A Zn atom (bonded to 4 O; 3.62 Å from the defect) at an O vacancy holding one H (charge -1; as H on metal; the missing O was bonded to 2 Ga and 1 Zn; nearest metals Ga at 1.8 Å, Zn at 2.0 Å, Ga at 2.8 Å, Zn at 3.1 Å and Zn at 3.6 Å) in amorphous InGaZnO4 of low density (5.24 g/cm³) was studied in r²SCAN (remark: such values missed their lab check; a learned potential made the glass; it may ionize in a larger cell; metals trap two of the electrons, and in HSE06 such forms are almost never as stable as charge +1), where its quadrupole coupling C_Q of ⁶⁷Zn equals 30.6 MHz and its field-gradient asymmetry η equals 0.07.